DFT results

Task: estimate the PBEsol+DMFT result for MgTiIrIn in F$\bar{4}$3m.
Answer: largest lasting moment of a d shell in the paramagnet 0.000 μB and largest instantaneous moment of a d shell 1.644 μB

Task: estimate the PBEsol+DMFT result for BaLaCoSe$_4$ in I4mm.
Answer: largest lasting moment of a d shell in the paramagnet 0.666 μB, largest instantaneous moment of a d shell 1.508 μB and mass enhancement of the quasiparticles 1.705

Q: What does PBEsol+DMFT give for L21 NbRu$_2$Al?
A: The largest lasting moment of a d shell in the paramagnet is 0.041 μB and the largest instantaneous moment of a d shell is 1.649 μB.

Task: estimate the PBEsol+DMFT result for Sr4NiAu in P4/mmm.
Answer: largest lasting moment of a d shell in the paramagnet 0.026 μB, largest instantaneous moment of a d shell 0.793 μB and mass enhancement of the quasiparticles 1.015

Task: estimate the PBEsol+DMFT result for NiIr3Co4 in C222.
Answer: largest lasting moment of a d shell in the paramagnet 0.656 μB, largest instantaneous moment of a d shell 1.613 μB and mass enhancement of the quasiparticles 1.786

Task: estimate the PBEsol+DMFT result for Ru$_2$Cu in I4/mmm (keeping the Ru$_2$Pt lattice).
Answer: largest lasting moment of a d shell in the paramagnet 0.165 μB, largest instantaneous moment of a d shell 1.614 μB and mass enhancement of the quasiparticles 1.242

Task: estimate the PBEsol+DMFT result for WRh$_2$Al in I4/mmm.
Answer: largest lasting moment of a d shell in the paramagnet 0.061 μB, largest instantaneous moment of a d shell 1.224 μB and mass enhancement of the quasiparticles 1.050

Task: estimate the PBEsol+DMFT result for Ni$_3$SnN in Pm$\bar{3}$m ((111) plane strained biaxially by +3%).
Answer: largest lasting moment of a d shell in the paramagnet 0.079 μB, largest instantaneous moment of a d shell 1.019 μB and mass enhancement of the quasiparticles 1.330

Task: estimate the PBEsol+DMFT result for Ba2NbO4 in I4/mmm.
Answer: largest lasting moment of a d shell in the paramagnet 0.376 μB, largest instantaneous moment of a d shell 1.485 μB and mass enhancement of the quasiparticles 1.391

Task: estimate the PBEsol+DMFT result for TiAgZn2 in Fm-3m.
Answer: largest lasting moment of a d shell in the paramagnet 0.431 μB, largest instantaneous moment of a d shell 1.862 μB and mass enhancement of the quasiparticles 1.343

Q: What does PBEsol+DMFT give for Z-phase TaCrN in P4/nmm (+1.5% biaxial strain in the (001) plane, other dimensions held)?
A: The largest lasting moment of a d shell in the paramagnet is 0.121 μB, the largest instantaneous moment of a d shell is 1.896 μB and the mass enhancement of the quasiparticles is 1.207.

Q: What does PBEsol+DMFT give for MoVS$_2$Se$_2$ in P3m1 (external pressure of 3 GPa)?
A: The largest lasting moment of a d shell in the paramagnet is 0.502 μB, the largest instantaneous moment of a d shell is 1.841 μB and the mass enhancement of the quasiparticles is 1.453.

Task: estimate the PBEsol+DMFT result for VPtS$_3$Te in P3m1 (keeping the SnPtS$_3$Te lattice).
Answer: largest lasting moment of a d shell in the paramagnet 1.349 μB, largest instantaneous moment of a d shell 2.164 μB and mass enhancement of the quasiparticles 2.468

Q: What does PBEsol+DMFT give for V$_4$N$_2$PAs in P$\bar{6}$m2?
A: The largest lasting moment of a d shell in the paramagnet is 0.257 μB, the largest instantaneous moment of a d shell is 1.830 μB and the mass enhancement of the quasiparticles is 1.333.

Task: estimate the PBEsol+DMFT result for TaMoIr10 in C2/m.
Answer: largest lasting moment of a d shell in the paramagnet 0.049 μB, largest instantaneous moment of a d shell 1.747 μB and mass enhancement of the quasiparticles 1.010

Q: What does PBEsol+DMFT give for Mn2InB2 in Cmmm?
A: The largest lasting moment of a d shell in the paramagnet is 0.619 μB, the largest instantaneous moment of a d shell is 1.975 μB and the mass enhancement of the quasiparticles is 1.716.

Task: estimate the PBEsol+DMFT result for MnGa$_2$SO$_3$ in P1 (remark: not the ground state).
Answer: largest lasting moment of a d shell in the paramagnet 4.834 μB and largest instantaneous moment of a d shell 4.851 μB

Q: What does PBEsol+DMFT give for ZrMoN$_2$ in P$\bar{6}$?
A: The largest lasting moment of a d shell in the paramagnet is 0.075 μB, the largest instantaneous moment of a d shell is 1.741 μB and the mass enhancement of the quasiparticles is 1.103.

Task: estimate the PBEsol+DMFT result for PtNi$_5$ in P2/m.
Answer: largest lasting moment of a d shell in the paramagnet 0.345 μB, largest instantaneous moment of a d shell 1.051 μB and mass enhancement of the quasiparticles 2.150

Task: estimate the PBEsol+DMFT result for Ta$_3$NbW$_2$Zn$_2$ in I4mm.
Answer: largest lasting moment of a d shell in the paramagnet 0.000 μB, largest instantaneous moment of a d shell 1.744 μB and mass enhancement of the quasiparticles 1.018

Q: What does PBEsol+DMFT give for Ti2AlN in P63/mmc?
A: The largest lasting moment of a d shell in the paramagnet is 0.078 μB, the largest instantaneous moment of a d shell is 1.553 μB and the mass enhancement of the quasiparticles is 1.166.

Q: What does PBEsol+DMFT give for TaTiN$_2$ in Pmn2$_1$?
A: The largest lasting moment of a d shell in the paramagnet is 0.094 μB, the largest instantaneous moment of a d shell is 1.414 μB and the mass enhancement of the quasiparticles is 1.085.

Task: estimate the PBEsol+DMFT result for HfRuCoAl in F$\bar{4}$3m.
Answer: largest lasting moment of a d shell in the paramagnet 0.059 μB, largest instantaneous moment of a d shell 1.404 μB and mass enhancement of the quasiparticles 1.242

Q: What does PBEsol+DMFT give for Nb$_3$CrC$_4$ in Pm$\bar{3}$m?
A: The largest lasting moment of a d shell in the paramagnet is 1.720 μB and the largest instantaneous moment of a d shell is 2.476 μB.